Calculated properties

At the DFT-HSE06 level, substitutional Sb on the S site (Sb<sub>S</sub>) (site 2 of 2) in Cd<sub>4</sub>S<sub>3</sub>Te (P-4m2) (1 in 12) shows a computed HOMO-LUMO gap of 0.000 eV.
At the DFT-PBEsol level, the (100) facet of Zr<sub>3</sub>Cr<sub>2</sub>N<sub>5</sub> (C2/m) (17.5 Å film) shows a mean nearest-neighbour distance of 2.090 Å, a height difference between the highest and lowest nuclei in the film of 16.46 Å and a smallest interatomic separation of 1.954 Å.
At the DFT-HSE06 level, the (100) facet of Ba<sub>2</sub>Sc<sub>2</sub>Sb<sub>2</sub>P (I4/mmm) (7.4 Å film) shows a computed bandgap energy of 0.00 eV.
According to r²SCAN+SOC, the (110) facet of MgY<sub>2</sub>Se<sub>3</sub> (I4/mmm) (11.2 Å film) has a density of states N(E) averaged over approximately E<sub>F</sub> ± 0.2 eV of 0.386 states/eV per atom.
At the DFT-PBEsol level, the (11-20) facet of In<sub>3</sub>AlN<sub>4</sub> (R-3m) (8.0 Å film) shows a specific surface energy of 1.74 J/m^2.
At the DFT-r2SCAN level, the (010) facet of SrSO<sub>3</sub> (P2<sub>1</sub>/m) (5.3 Å film) shows an electron affinity χ of 1.27 eV.
According to DFT-HSE06, the (100) facet of Ba<sub>2</sub>SrB<sub>2</sub>O<sub>6</sub> (C2/m) (8.5 Å film) has an electron affinity χ of 0.81 eV.
According to PET-OMat-S (machine-learned potential), MoCo2Ni (I-4m2) (remark: without LO-TO splitting) has a top zone-centre optical mode of 249 cm^-1.
According to DFT-r2SCAN, a neutral H interstitial in Ba7BiSb2O2 (I4/mmm) (24-atom cell) has a maximum displacement of a host atom from its unrelaxed position of 0.328 Å.
According to r²SCAN+D3(BJ)-ATM, substitutional Sn on the Bi site (Sn<sub>Bi</sub>) in Cs<sub>2</sub>Rb<sub>2</sub>HgBi<sub>2</sub> (R-3m) (1 in 8) has a substitution energy of 1.20 eV.
At the DFT-HSE06 level, the (110) surface of Cs2WBr6 (Fm-3m) (11.2 Å film) (remark: doubtful) shows an electron affinity χ of 4.34 eV.
At the DFT-PBEsol level, Zr<sub>2</sub>Rh<sub>2</sub>Ag (P4/mbm) shows a K<sub>0</sub> of 159 GPa.